* amorphous HfO$_2$ surface bearing 6.7 OH groups per nm², reaction O-H* + HfCl4 → O-HfCl3* + HCl at a full inhibitor layer of FC6H4NH2 (bound by FC6H4NH2 + OH* → C6H5NF* + H2O; 3.3 per nm²), less one molecule per cell,, 1.19 nm² supercell, gas pressure 10 Pa: transition-state theory on r2SCAN+rVV10 (remark: not checked against measurements; one patch of a glass that a learned potential made; with estimated vibrations) log10 of the net rate per site in s⁻¹ at 150 °C, for this reaction in the absence of competing ones -7.4, log10 of the net rate per site in s⁻¹ at 250 °C, for this reaction in the absence of competing ones -3.5, log10 of the net rate per site in s⁻¹ at 350 °C, for this reaction in the absence of competing ones -0.8